{"formula": "trigonal Ag3AsO4", "sg": "P-3m1", "xc": "r2SCAN meta-GGA", "net moment [μB/atom]": 0.0}
{"formula": "Tl2S3", "sg": "Cmc21", "case": "(111) surface", "xc": "r2SCAN+rVV10", "surface energy [J/m2]": 0.3}
{"formula": "Sr2CaO3", "sg": "Fddd", "case": "(010) surface", "xc": "r2SCAN meta-GGA", "ionization energy [eV]": 3.9}
{"formula": "cubic Ir2Th", "sg": "Fd-3m", "xc": "r2SCAN meta-GGA", "shear modulus [GPa]": 81, "Young's modulus [GPa]": 215}
{"formula": "monoclinic Cd2PPb2Sb3", "sg": "C2", "xc": "HSE06 hybrid DFT", "calculated band gap [eV]": 0.0}
{"formula": "orthorhombic CdP2(100) surface", "sg": "Pna2_1", "xc": "r2SCAN+rVV10", "surface energy [J/m2]": 0.6}
{"formula": "cubic Hf4Ir7Si6", "sg": "Im-3m", "xc": "r2SCAN meta-GGA", "volume [Å³/atom]": 15}
{"formula": "orthorhombic PtSi(111) surface", "sg": "Pnma", "xc": "r2SCAN meta-GGA", "work function [eV]": 5.1, "experiment": "PtSi (Pnma): work function 5.4 eV (300 K)"}